DFT results

hydroxylated wz-ZnO(0001) (5.6 μ-OH nm⁻²), Zn atom (in C2H5Zn; bonded to C, and to 2 O of the surface) of reacted ZnEt2 (split into C2H5Zn (on O) and C2H5 (on Zn)), coverage 0.92 per nm²; r2SCAN on r2SCAN+rVV10 geometries (remark: the slab has an unscreened polarization field; other products may be lower); net Bader charge of the zinc atom in the ground state: 1.04 e; final-state Bader charge of Zn, including the core-hole charge: 1.60 e; change in adsorbate Bader electron population from the ground state to the core-hole state (overestimates electron transfer): 0.24
zinc-blende ZnSe, native Se interstitial, charge 0; r2SCAN; average Bader charge of 2 Zn atoms 4.6 Å from the defect center: 0.81 e; average Bader charge of 2 Zn atoms 4.7 Å from the defect center: 0.80 e